Computed values

r²SCAN+U run on CsCo2PuCl8 (No. 155) finished: mean atoms-in-molecules (AIM) basin volume for Cs = 39.8 Å³, mean atoms-in-molecules (AIM) basin volume for Co = 13.0 Å³, mean atoms-in-molecules (AIM) basin volume for Pu = 22.3 Å³, mean atoms-in-molecules (AIM) basin volume for Cl = 33.3 Å³
DFT-r2SCAN run on Ti2MoSi6 (C222) finished: mean atoms-in-molecules (AIM) basin volume for Ti = 9.5 Å³, mean atoms-in-molecules (AIM) basin volume for Mo = 14.9 Å³, mean atoms-in-molecules (AIM) basin volume for Si = 14.9 Å³
DFT-r2SCAN run on La5In (P-62m) finished: mean atoms-in-molecules (AIM) basin volume for La = 33.0 Å³, mean atoms-in-molecules (AIM) basin volume for In = 39.0 Å³
DFT-r2SCAN run on Ho5Rh3 (No. 193) finished: ħω_p = 2.38 eV, rms electron group velocity at EF = 2.64 ×10⁵ m/s, product of resistivity and mean free path = 26.0 ×10⁻¹⁶ Ω m², smallest intraband plasma frequency = 2.21 eV, maximum plasma frequency = 2.70 eV, ρ × λ (best axis) = 18.6 ×10⁻¹⁶ Ω m²